First-principles data

| compound | space group | method | mean electron mass [electron masses] |
|---|---|---|---|
| InBiFe2O6 | R3, no. 146 | GGA-PBE | 1.35 |
| orthorhombic Ba2In2O5 | - | optB88-vdW | 0.25 |